Calculations on an ordered monolayer of the thiol C12H10S (R-SH → RS* + ½ H2, R = biphenyl-4-yl) on unmodified aluminum (111) (1-molecule cell, 3.63 molecules/nm²) with rev-vdW-DF2 (remark: not checked against measurements) yield a Φ_bare of 4.25 eV.
Calculations on an ordered monolayer of the alcohol C18H38O (R-OH → RO* + ½ H2, R = octadecyl) on unmodified gold (111) (2-molecule cell, 3.92 molecules/nm²) with optB88-vdW on rev-vdW-DF2 geometries (remark: not checked against measurements; noisy by about 0.05 eV; without the herringbone reconstruction) yield a Φ_bare of 5.51 eV.
With optB88-vdW on rev-vdW-DF2 geometries, we obtain for an ordered monolayer of the phosphonic acid C12H27O3P (R-PO(OH)2 → RPO3H* + ½ H2, R = dodecyl) on unfunctionalized NiAl(110) (2-molecule cell, 3.46 molecules/nm²) (remark: not checked against measurements; noisy by about 0.05 eV) a Φ_bare of 4.90 eV.